Calculated properties

## film of I41/amd Sn(110) on I4/m Ti5Te4(100), lattice match 4
r²SCAN+rVV10 results
work per unit area to separate the interface into two free surfaces: 0.828 J/m2
minimum interfacial distance: 2.88 Å
work function difference (Sn minus Ti5Te4): 0.494 eV

## F-43m YPtSb(110) on F-43m InP(110)
r²SCAN+rVV10 results
work per unit area to separate the interface into two free surfaces: 1.28 J/m2
minimum interfacial distance: 2.45 Å
interface dipole potential step ΔV: -0.716 eV

## film of P63/mmc InSe(0001) on R-3m Ge4As2Te7(0001)
r²SCAN+rVV10 results
work per unit area to separate the interface into two free surfaces: 0.290 J/m2
minimum interfacial distance: 3.87 Å
interface dipole potential step ΔV: 0.127 eV

## film of Fm-3m Ir(110) on C2/m Zn2V2O7(021)
r²SCAN+rVV10 results
remark: this method failed a lab check: work of separation
work per unit area to separate the interface into two free surfaces: 1.87 J/m2

## film of Pm-3m PdCu3(110) on Pmc21 ScAlN2(100) [wurtzite (11-20)], lattice match 4
r²SCAN+rVV10 results
remark: this method failed a lab check: work of separation
work per unit area to separate the interface into two free surfaces: 2.14 J/m2

## film of I41/a HfGeO4(001) on R-3m MgCN2(01-12)
r²SCAN+rVV10 results
work per unit area to separate the interface into two free surfaces: 0.685 J/m2
minimum interfacial distance: 2.07 Å
interface dipole potential step ΔV: 0.638 eV

## F-43m BAs(110) on R-3m KTbS2(10-14)
r²SCAN+rVV10 results
work per unit area to separate the interface into two free surfaces: 0.395 J/m2
minimum interfacial distance: 1.94 Å
interface dipole potential step ΔV: 1.01 eV

## film of Ia-3 Pr2O3(110) on Fd-3m Si(110)
r²SCAN+rVV10 results
work per unit area to separate the interface into two free surfaces: 2.09 J/m2
minimum interfacial distance: 1.70 Å
interface dipole potential step ΔV: -3.37 eV

## film of Fd-3m TiW(100) [bcc (100)] on P63/mmc MnBi(10-11)
r²SCAN+rVV10 results
work per unit area to separate the interface into two free surfaces: 3.07 J/m2
minimum interfacial distance: 2.78 Å
work function difference (TiW minus MnBi): -0.609 eV

## Pm-3m TiIr3(111) on Pm-3m ZrIr3(111)
r²SCAN+rVV10 results
work per unit area to separate the interface into two free surfaces: 6.05 J/m2
minimum interfacial distance: 2.70 Å
work function difference (TiIr3 minus ZrIr3): 0.202 eV

## film of Fm-3m Ca(100) on P63/mmc BaAgP(10-10)
r²SCAN+rVV10 results
remark: this method failed a lab check: work of separation
work per unit area to separate the interface into two free surfaces: 1.22 J/m2

## film of Fm-3m RbH(100) on Fm-3m MgO(100), lattice match 2
r²SCAN+rVV10 results
work per unit area to separate the interface into two free surfaces: 0.289 J/m2
minimum interfacial distance: 2.24 Å
interface dipole potential step ΔV: -1.10 eV

## Pnnm FeP2(010) on Cmcm Ta3N5(110)
r²SCAN+rVV10 results
work per unit area to separate the interface into two free surfaces: 1.48 J/m2
minimum interfacial distance: 1.66 Å
interface dipole potential step ΔV: 1.05 eV

## film of Pm-3m NdB6(111) on P-6m2 MoP(0001)
r²SCAN+rVV10 results
work per unit area to separate the interface into two free surfaces: 3.35 J/m2
minimum interfacial distance: 2.12 Å
work function difference (NdB6 minus MoP): -0.111 eV

## Pnma Ca3SiO(110) on P63/mmc WSe2(0001)
r²SCAN+rVV10 results
work per unit area to separate the interface into two free surfaces: 0.555 J/m2
minimum interfacial distance: 3.01 Å
interface dipole potential step ΔV: -1.29 eV

## film of P-3m1 Ge2Sb2Te5(0001) on P4/nmm AgLaOS(103)
r²SCAN+rVV10 results
work per unit area to separate the interface into two free surfaces: 0.518 J/m2
minimum interfacial distance: 2.80 Å
interface dipole potential step ΔV: -0.145 eV